Simulation summary

[r2SCAN+rVV10] F adsorbed on clean Au(111), coverage 4.6 nm⁻², cell area 0.87 nm²: average net charge from Bader analysis per added F atom in the fcc hollow position, coordinated by 3 Au = -0.64 e, mean fluorine–gold bond length for added fluorine bound to 3 gold atoms in a face-centered cubic hollow site = 2.341 angstrom
[rev-vdW-DF2] cluster of 2 Cu atoms on the bare GaAs(110) surface, most stable configuration found, no reaction with the surface (remark: the same calculation in r2SCAN+rVV10 missed its lab check; an atom lies within the surface; the intact adatom is only metastable; a cluster reacted with the surface in this method): binding energy per atom relative to isolated adatoms (positive = bound) = 0.57 eV, E_detach (one atom to an isolated adatom) = 1.14 eV
[RPBE//r2SCAN+rVV10] otherwise H-covered 3C-SiC(001)-2×1, reaction N2(g) → N2* (addition to dangling bonds; one N atom bonds to each site) at the two atoms of one dimer (bare Si and bare Si), 1.52 nm² cell (remark: not checked against measurements): ΔE_rxn from the separated reactants to the product = 0.90 eV
[RPBE//rev-vdW-DF2] CH₃I* dissociation to CH₃* + I* on the CoSi₂(110) surface exposing both Co and Si (remark: not checked against measurements): reaction energy with each species adsorbed separately = -0.96 eV
[HSE06-D3(BJ) on r2SCAN+rVV10 geometries] ZrSSe over ZrSe₂ (Se, Zr and S planes from the bottom up) at the AbC AbC/AbC BcA midpoint stacking, bottom-up stacking notation, uppercase anions, strained into a commensurate 1×1 cell (remark: not checked against measurements): potential step ΔV (upper minus lower vacuum) = 78.9 mV
[r2SCAN with a full core hole] amorphous In-Ga-Zn oxide (In:Ga:Zn = 1:3:6), O atom (neighbours Ga at 1.88 Å (which has 4 O), Zn at 2.00 Å (4 O), Zn at 2.04 Å (4 O), Zn at 2.10 Å (4 O)), defect-free, quenched sample 7, 1 eV broadening, energy scale calibrated to ZnO's measured peak (remark: such values missed their lab check; a learned potential made the glass): oxygen K-edge photoabsorption onset (defined by σ reaching 0.25 Mb) = 532.53 eV, E_centroid (O K-edge XAS, 528–548 eV) = 538.54 eV, O K-edge XAS peak position (1st of 2 peaks) = 535.3 eV, E_peak (O K-edge XAS, 2nd of 2 peaks) = 536.7 eV
[DFT-r2SCAN] additional Ag atom in carbon-doped oxide (SiCOH) with one methyl per Si atom, in the -1 charge state, mean over the most stable site of each cell (remark: this method missed its lab check; the glass is a bond-switching model): nearest-neighbor distance of Ag = 1.82 angstrom
[ωB97M-V/SMD//B3LYP-D4] oxidation of the Si–C bond in low-k OSG (modeled as a Si(OSiH₃)(OH)₂-CH₃ cluster) by H₂SO₅ in water, nonconcerted oxidation, 3 additional explicit H₂O, 1 M preformed etchant complex (remark: this method missed its lab check; probably too high, as this functional overestimates saddles with a long O-O bond): Gibbs energy of the second transition state relative to the separated reactants (C-O forms, Si-C breaks, O-O breaks and 2 H transfers, 25 °C) = 156.9 kJ/mol
[binary-encounter-Bethe (BEB) theory on G0W0 levels//ωB97X-D3(BJ)] gaseous ZnFI, name: fluoroiodozinc (remark: not checked against measurements): 100 eV total electron ionisation (EI) cross-section = 8.72 Å², 200 eV total electron ionisation (EI) cross-section = 7.27 Å², 500 eV total electron ionisation (EI) cross-section = 4.64 Å², 1000 eV total electron ionisation (EI) cross-section = 2.96 Å²
[HSE06-D3(BJ)//r2SCAN+rVV10] surface-fluorinated α-Al₂O₃(0001), 10.2 F nm⁻², reaction Al* + F* + CH3COOH(g) → Al(CH3COO)* + HF(g) at a top Al atom (originally bonded to 3 F and 3 O), 1.37 nm² supercell with the surface rebuilt (remark: not checked against measurements; the surface has many rebuilt forms, and lower ones may exist): ΔE of ligand uptake = -1.44 eV
[DFT-r2SCAN] am-Ga₂O₃, O atom (bonded to 3 Ga; 2.72 Å from the defect) at an O vacancy holding two H (charge +2; as one H on metal and a hydroxyl; the missing O was bonded to 3 Ga; nearest metals Ga at 1.8 Å, Ga at 1.9 Å, Ga at 2.3 Å, Ga at 3.0 Å and Ga at 3.7 Å) (remark: such values missed their lab check; a learned potential made the glass): ¹⁷O quadrupole coupling C_Q (eQV_zz/h) = 4.76 MHz, EFG tensor asymmetry = 0.43
[DFT-r2SCAN] amorphous In-Ga-Zn-O (In:Ga:Zn = 1:4:1), Zn atom (bonded to 4 O; 2.93 Å from the defect) at an O vacancy holding two H (charge +2; as one H on metal and a hydroxyl; the missing O was bonded to 1 In, 1 Ga and 1 Zn; nearest metals Ga at 2.1 Å, Zn at 2.2 Å, In at 2.7 Å, Ga at 2.8 Å and Zn at 3.1 Å) (remark: such values missed their lab check; a learned potential made the glass): ⁶⁷Zn NQCC (C_Q) = 18.6 MHz, EFG tensor asymmetry = 0.54
[r2SCAN on r2SCAN+rVV10 geometries] Ru(0001), with a quarter layer of O in hcp hollows (2×2), Cl atom (in Cl4W; bonded to W, and to 2 Ru of the surface; Cl-W 2.57 Å, Cl-surface Ru 2.51 to 2.62 Å) of reacted WCl6 (split into Cl4W (on O and Ru) and 2 × Cl (on Ru)), coverage 0.99 per nm² (remark: other products may be lower): initial-state Bader charge of Cl (no core hole) = -0.50 e, Bader charge of Cl with the core hole (hole charge included) = -0.02 e, number of electrons gained by the adsorbate on core-hole formation from Bader analysis, which overestimates the charge transfer = 0.68
[RPBE on r2SCAN geometries] ZrN in Fm3̄m, No. 225, Ge diffusion via vacancies, on the N sublattice, in a pair with one N vacancy (remark: not checked against measurements; activation energies built on it missed their lab check): barrier to long-range 3D migration = 3.19 eV, highest transition-state energy among the impurity hops, referenced to the ground-state impurity–vacancy complex = 3.19 eV
[DFT-PBEsol] (Al, H) co-doped rutile TiO₂ (1 Ti-site Al and 1 interstitial H in 8 f.u.), lowest-energy arrangement considered, (101) film with in-plane lattice parameters fixed to those of IrO₂, SG P1, axes as in ideal rutile (remark: not checked against measurements; for one orientation of the dopants; the film keeps a shear from its dopants' order): length of lattice vector a = 4.686 angstrom, cell parameter along the b axis = 4.413 angstrom, c-axis lattice constant = 2.942 angstrom
[ωB97M-V/C-PCM//B3LYP-D4] HF attack on an Al(OH)₂(H₂O)-NH₂ cluster representing AlN with Al–N bond rupture in aqueous medium, 3 extra explicit H2O, [etchant] = 1 M, incoming ligand coordinates to the metal first (remark: this method missed its lab check; the change with temperature is unreliable; the metal has fewer neighbors than in many solids, so may react far more easily than its film; the metal may hold too few waters; ωB97M-V's barriers on metals are below measured ones): common logarithm of the transition-state theory (TST) rate per bond per second in 1 molar etchant at 80 °C = 8.3